Computed values

1. Sn$_3$S$_2$Cl$_2$ (C2/m): r2SCAN+rVV10 mean Bader effective charge Q$_B$ of Sn 1.13 e, mean Bader effective charge Q$_B$ of S -0.99 e, mean Bader effective charge Q$_B$ of Cl -0.70 e
2. C$_6$H$_6$Cl$_2$FeN$_2$S$_2$ (C2/c): r2SCAN+rVV10 mean Bader effective charge Q$_B$ of Fe 1.39 e, mean Bader effective charge Q$_B$ of C 0.20 e, mean Bader effective charge Q$_B$ of N -1.32 e, mean Bader effective charge Q$_B$ of H 0.13 e, mean Bader effective charge Q$_B$ of S 0.36 e, mean Bader effective charge Q$_B$ of Cl -0.71 e
3. HfTiSn (P63/mmc): r²SCAN mean Bader effective charge Q$_B$ of Hf 0.65 e, mean Bader effective charge Q$_B$ of Ti 0.84 e, mean Bader effective charge Q$_B$ of Sn -1.50 e
4. BiInSeS$_2$ (P2$_1$/m): r2SCAN+rVV10 mean Bader effective charge Q$_B$ of Bi 1.30 e, mean Bader effective charge Q$_B$ of In 1.32 e, mean Bader effective charge Q$_B$ of Se -0.78 e, mean Bader effective charge Q$_B$ of S -0.92 e
5. PbP2O6 (P21/c): r²SCAN mean Bader effective charge Q$_B$ of Pb 1.59 e, mean Bader effective charge Q$_B$ of P 3.87 e, mean Bader effective charge Q$_B$ of O -1.56 e
6. Be$_2$SeS (P$\bar{4}$m2): r²SCAN mean Bader effective charge Q$_B$ of Be 1.66 e, mean Bader effective charge Q$_B$ of Se -1.62 e, mean Bader effective charge Q$_B$ of S -1.69 e
7. Cs2MgH4 (Pnma): r²SCAN mean Bader effective charge Q$_B$ of Cs 0.80 e, mean Bader effective charge Q$_B$ of Mg 1.60 e, mean Bader effective charge Q$_B$ of H -0.80 e
8. Sc$_3$Ni$_4$Si$_4$ (Immm): r²SCAN mean Bader effective charge Q$_B$ of Sc 1.57 e, mean Bader effective charge Q$_B$ of Ni -0.59 e, mean Bader effective charge Q$_B$ of Si -0.59 e
9. Hf$_2$VMn$_3$ (R$\bar{3}$m): r²SCAN mean Bader effective charge Q$_B$ of Hf 1.12 e, mean Bader effective charge Q$_B$ of V 0.10 e, mean Bader effective charge Q$_B$ of Mn -0.78 e
10. CaRh5Sb2 (Immm): r²SCAN mean Bader effective charge Q$_B$ of Ca 1.43 e, mean Bader effective charge Q$_B$ of Rh -0.45 e, mean Bader effective charge Q$_B$ of Sb 0.40 e
11. CaLaMgAg (F$\bar{4}$3m): r²SCAN mean Bader effective charge Q$_B$ of Ca 1.28 e, mean Bader effective charge Q$_B$ of La 0.94 e, mean Bader effective charge Q$_B$ of Mg -0.54 e, mean Bader effective charge Q$_B$ of Ag -1.68 e
12. Fr$_3$Rb$_2$AtO$_6$ (C2/m): r²SCAN mean Bader effective charge Q$_B$ of Fr 0.84 e, mean Bader effective charge Q$_B$ of Rb 0.84 e, mean Bader effective charge Q$_B$ of At 3.21 e, mean Bader effective charge Q$_B$ of O -1.24 e
13. Cs$_2$AuBr$_4$ (P4/mmm): r2SCAN+rVV10 mean Bader effective charge Q$_B$ of Cs 0.85 e, mean Bader effective charge Q$_B$ of Au 0.41 e, mean Bader effective charge Q$_B$ of Br -0.53 e
14. MoAl5 (P321): r²SCAN mean Bader effective charge Q$_B$ of Mo -1.97 e, mean Bader effective charge Q$_B$ of Al 0.39 e
15. C$_{13}$H$_9$ClOS (P2$_1$): r2SCAN+rVV10 mean Bader effective charge Q$_B$ of C 0.03 e, mean Bader effective charge Q$_B$ of H 0.09 e, mean Bader effective charge Q$_B$ of O -1.20 e, mean Bader effective charge Q$_B$ of S 0.28 e, mean Bader effective charge Q$_B$ of Cl -0.25 e
16. Li3AlMo2O6(AsO4)2 (P-1): r²SCAN mean Bader effective charge Q$_B$ of Li 0.92 e, mean Bader effective charge Q$_B$ of Al 2.61 e, mean Bader effective charge Q$_B$ of Mo 2.83 e, mean Bader effective charge Q$_B$ of As 2.85 e, mean Bader effective charge Q$_B$ of O -1.20 e
17. In2Ga17 (R-3m): r²SCAN mean Bader effective charge Q$_B$ of In 0.31 e, mean Bader effective charge Q$_B$ of Ga -0.04 e
18. AuSb$_3$ (Cmmm): r2SCAN+rVV10 mean Bader effective charge Q$_B$ of Au -0.58 e, mean Bader effective charge Q$_B$ of Sb 0.19 e
19. Y$_2$MoRu$_3$ (R$\bar{3}$m): r²SCAN mean Bader effective charge Q$_B$ of Y 1.59 e, mean Bader effective charge Q$_B$ of Mo 0.12 e, mean Bader effective charge Q$_B$ of Ru -1.10 e
20. Fe$_3$Co$_4$ (R$\bar{3}$m): r²SCAN mean Bader effective charge Q$_B$ of Fe 0.24 e, mean Bader effective charge Q$_B$ of Co -0.18 e
21. RhPtGaAl (P4mm): r²SCAN mean Bader effective charge Q$_B$ of Rh -1.25 e, mean Bader effective charge Q$_B$ of Pt -1.57 e, mean Bader effective charge Q$_B$ of Ga 0.71 e, mean Bader effective charge Q$_B$ of Al 2.12 e
22. triclinic thallium uranium iodide Tl₃UI₇ (P1, no. 1): r2SCAN+U mean Bader effective charge Q$_B$ of Tl 0.64 e, mean Bader effective charge Q$_B$ of U 2.05 e, mean Bader effective charge Q$_B$ of I -0.57 e
23. orthorhombic bismuth chromium tantalum oxide BiCrTaO₆ (Cmm2, no. 35): r2SCAN+U mean Bader effective charge Q$_B$ of Bi 2.33 e, mean Bader effective charge Q$_B$ of Cr 1.94 e, mean Bader effective charge Q$_B$ of Ta 3.01 e, mean Bader effective charge Q$_B$ of O -1.21 e
24. HfTi$_2$NbN$_4$ (P2/m): r²SCAN mean Bader effective charge Q$_B$ of Hf 2.10 e, mean Bader effective charge Q$_B$ of Ti 1.83 e, mean Bader effective charge Q$_B$ of Nb 1.74 e, mean Bader effective charge Q$_B$ of N -1.87 e